Simulation summary

[r2SCAN+U+rVV10] monoclinic VNb2O7 (C2/c): cell volume per atom = 11 Å3/atom
[DFT (r2SCAN)] orthorhombic Au3Ni2Y (Imm2): cell volume per atom = 17 Å3/atom
[r2SCAN+rVV10] triclinic WSnHfSe6 (P1): cell volume per atom = 25 Å3/atom
[DFT (r2SCAN)] LaSn3Si3 (Cmc21): cell volume per atom = 24 Å3/atom
[r2SCAN+rVV10] orthorhombic In2BiYO6 (Pmc21): cell volume per atom = 13 Å3/atom
[r2SCAN+U] monoclinic WCoBO6 (C2): cell volume per atom = 10 Å3/atom
[DFT (r2SCAN)] ScIrSb (F-43m): cell volume per atom = 21 Å3/atom
[DFT (r2SCAN)] Cu5NbO4 (P21/c): cell volume per atom = 12 Å3/atom